Simulation summary

crystal, space group, case, theory, result
MgCdGe2P3As, P1, -, HSE06, E_form -0.27 eV per atom
tetragonal La-Pt-In compound LaPtIn3, "I4mm, No. 107", "biaxial ε∥ = +1%, (001) plane", PBEsol, lowest optical-branch frequency at the BZ center (negative for an imaginary mode) 29.35 cm-1